At the G0W0 from HSE06 level, zinc nickel oxide (ZnNi₉O₁₀) in #2 shows an energy separation between spin-up and spin-down conduction band minima from one-shot GW on HSE06 of 0.06 eV, a G₀W₀(HSE06) fundamental gap of 4.55 eV and an energy separation between spin-up and spin-down valence band maxima from one-shot GW on HSE06 of 0.18 eV.